First-principles data

* Ag2FeGaS4 [I-4]: r²SCAN+rVV10 computed band gap 0.87 eV